First-principles data

AlGaSc2O6 (space group P-6m2) was studied in SevenNet-0 (machine-learned potential), where its bulk modulus equals 182 GPa. Mo was studied in DFT (PBE), where its bulk modulus equals 257 GPa. When Mo (Im-3m) is measured, the bulk modulus is 264 GPa (bcc). Within DFT (PBEsol), HfTiCN (space group P4/mmm) is found to have a bulk modulus of 266 GPa. Within MACE-MPA-0 (machine-learned potential), Ba2SbTaO6 (space group P4/mmm) is found to have a bulk modulus of 111 GPa. Al5Zn2 (space group C2/m) was studied in DFT (PBE), where its bulk modulus equals 75 GPa. Mo2YKO6 (space group P4/mmm) was studied in MACE-MPA-0 (machine-learned potential), where its bulk modulus equals 154 GPa. Pd was studied in WC, where its bulk modulus equals 204 GPa. Measurements on it find a bulk modulus of 195 GPa (corrected for zero-point effects). Pb3Ge5 (space group Pm) was studied in DFT (PBE), where its bulk modulus equals 40 GPa. CdBeSSe (space group P3m1) was studied in vdW-DF-cx (remark: doubtful), where its bulk modulus equals 21 GPa. Within SevenNet-l3i5 (machine-learned potential), Co2WTeO8 (space group P2) is found to have a bulk modulus of 132 GPa. Ag3Bi2 (space group P-3m1) was studied in PET-OMAD-S (machine-learned potential), where its bulk modulus equals 71 GPa. Within PET-MAD-S 1.6 (machine-learned potential), ZnSrF4 (space group Cmc2_1) is found to have a bulk modulus of 72 GPa. Within PET-OMat-S (machine-learned potential), V4GeSn3 (space group P2/m) is found to have a bulk modulus of 83 GPa. Within SevenNet-0 (machine-learned potential), Al2Sc2C2Si (space group R3m) is found to have a bulk modulus of 110 GPa. Sc2PCl3 (space group P4/mmm) (using the Sc2PBr3 cell parameters) was studied in MACE-MPA-0 (machine-learned potential), where its bulk modulus equals 40 GPa. Al4Sb3Bi (space group Pmm2) was studied in MACE-MPA-0 (machine-learned potential), where its bulk modulus equals 52 GPa.